Formula & Symmetry & Case & Method & Result \\
\hline
wurtsalt N$_2$ZnZr & - & partner: Ag(111), face: (1 1 0) & r2SCAN+rVV10 & work of adhesion to Ag(111) by r2SCAN+rVV10 1.32 J/m²; wetting ratio with Ag(111) by r2SCAN+rVV10 0.56; energy of the interface with Ag(111) by r2SCAN+rVV10 1.70 J/m² \\
rhombohedral CaK$_2$O$_6$Se$_2$ & R$\bar{3}$m & - & r2SCAN+rVV10 & work of adhesion to Ag(111) by r2SCAN+rVV10 0.27 J/m²; energy of the interface with Ag(111) by r2SCAN+rVV10 1.26 J/m²; wetting ratio with Ag(111) by r2SCAN+rVV10 0.11 \\
triclinic Mg$_4$N$_4$Ti & P$\bar{1}$ & partner: Ag(111), face: (1 0 0) & r2SCAN+rVV10 & work of adhesion to Ag(111) by r2SCAN+rVV10 1.72 J/m²; wetting ratio with Ag(111) by r2SCAN+rVV10 0.73; energy of the interface with Ag(111) by r2SCAN+rVV10 1.53 J/m² \\
rhombohedral C$_2$CaF$_6$O$_6$S$_2$ & R$\bar{3}$ & - & r2SCAN+rVV10 & work of adhesion to Ag(111) by r2SCAN+rVV10 0.19 J/m² \\
monoclinic HfO$_6$Si$_2$ & C2/c & partner: Ag(111), face: (1 1 0) & r2SCAN+rVV10 & work of adhesion to Ag(111) by r2SCAN+rVV10 0.62 J/m²; wetting ratio with Ag(111) by r2SCAN+rVV10 0.26; energy of the interface with Ag(111) by r2SCAN+rVV10 1.73 J/m² \\
Ca2SF2 & P-3m1 & - & r2SCAN+rVV10 & work of adhesion to Ag(111) by r2SCAN+rVV10 0.43 J/m²; energy of the interface with Ag(111) by r2SCAN+rVV10 1.37 J/m²; wetting ratio with Ag(111) by r2SCAN+rVV10 0.18 \\
orthorhombic GaO$_6$Y$_3$ & Cmc2$_1$ & - & r2SCAN+rVV10 & work of adhesion to Ag(111) by r2SCAN+rVV10 0.79 J/m² \\
monoclinic Ca$_3$O$_6$Te & P2$_1$/c & - & r2SCAN+rVV10 & work of adhesion to Ag(111) by r2SCAN+rVV10 0.74 J/m²; energy of the interface with Ag(111) by r2SCAN+rVV10 1.85 J/m²; wetting ratio with Ag(111) by r2SCAN+rVV10 0.32 \\
tetragonal Ba$_2$HfO$_6$Ti & P4mm & partner: Ag(111), face: (1 1 0) & r2SCAN+rVV10 & work of adhesion to Ag(111) by r2SCAN+rVV10 0.87 J/m²; wetting ratio with Ag(111) by r2SCAN+rVV10 0.37 \\